Computed values

compound	symmetry	case	method	CBM effective mass [m₀]
orthorhombic lead titanium tin oxide (Pb2TiSnO6)	Pmm2	-	LDA	0.57
Cd2Sc2AlGaO8	Pm	-	PBE	0.39
Mo2SSe3	P-6m2	-1.5% biaxial strain in the (0001) plane	MS2	0.60
cubic perovskite lead metastannate	-	-	MS2	0.26